4H-CSi, Si-site Mg complexed with C-site O, 4H host, complex of charge 0 spanning the Si site (4 C atoms 1.88–1.89 Å away) and the C site (4 Si atoms 1.88–1.90 Å away) by DFT (r2SCAN) (remark: such values missed their lab check) => initial-state Si 2p binding-energy shift from the perfect crystal (one atom 4.0 Å from the defect's centre) -0.35 eV